{"formula": "Li2Ta2Se3S", "sg": "P3m1", "xc": "r2SCAN meta-GGA", "calculated smallest direct gap [eV]": 1.330}
{"formula": "Au8Li", "sg": "I4/mmm", "case": "on the lattice of Pt8Li", "xc": "DFT (PBEsol)", "calculated band gap [eV]": 0.0}
{"formula": "Pd4Ag", "sg": "R-3m, no. 166", "case": "+2% axial strain in the [11-20] direction", "xc": "r2SCAN meta-GGA", "energy relative to the unstrained cell [meV/atom]": 2.461, "uniaxial stress, positive in tension [GPa]": 2.095}
{"formula": "Sn3Ge7Si2", "sg": "Cm, no. 8", "case": "biaxially strained by +1% in the (010) plane", "xc": "r2SCAN meta-GGA", "volume [Å³ per atom]": 25}
{"formula": "Zr2CoNi", "sg": "Amm2", "case": "-2% uniaxial strain along [001]", "xc": "r2SCAN meta-GGA", "volume [Å³ per atom]": 16}
{"formula": "LuCu2Si", "sg": "Cmcm", "case": "+1% biaxial strain in the (100) plane", "xc": "r2SCAN meta-GGA", "density of states within about 0.2 eV of the Fermi level [states/eV per atom]": 0.361, "energy relative to the unstrained cell [meV/atom]": 1.176, "mean in-plane stress, positive in tension [GPa]": 2.013}
{"formula": "CrCo7", "sg": "P-6m2", "xc": "DFT-LDA", "remark": "doubtful", "energy of formation [eV per atom]": 0.0}
{"formula": "germanium(IV) selenide (GeSe2)", "sg": "I-42d, no. 122", "case": "biaxially strained by -0.5% in the (110) plane", "xc": "DFT-LDA", "remark": "doubtful: it relaxed to a cell whose proportions differ from the given one's by over 8%", "volume [Å³ per atom]": 25}
{"formula": "SrPtO3", "sg": "Cmcm, no. 63", "xc": "DFT-LDA", "remark": "doubtful: it includes the strain energy of another functional's geometry", "energy of formation [eV per atom]": -1.9}
{"formula": "BaSrZnP2", "sg": "Cmc21", "xc": "r2SCAN meta-GGA", "energy of formation [eV per atom]": -1.1}
{"formula": "CrFe2S4", "sg": "P-1, no. 2", "xc": "DFT (PBEsol)", "remark": "doubtful", "density of states within about 0.4 eV of the Fermi level [states/eV per atom]": 0.823, "largest spin moment on one atom [μB]": 0.853}
{"formula": "Sn4PbSiN2", "sg": "P2/m, no. 10", "xc": "HSE06 hybrid DFT", "lowest optical phonon at the zone centre (negative if imaginary) [cm⁻¹]": -261.4}